TiSi (Pnma), Os solute, element-rich limits at μ_i = μ_i(pure element) or where a vacancy formation energy reaches zero, other compounds neglected | RPBE on r2SCAN geometries (remark: not checked against measurements) | equilibrium activation energy of diffusion as an interstitial, from its most stable site (Ti-rich) 5.20 eV | equilibrium activation energy of diffusion as an interstitial, from its most stable site (Si-rich) 4.80 eV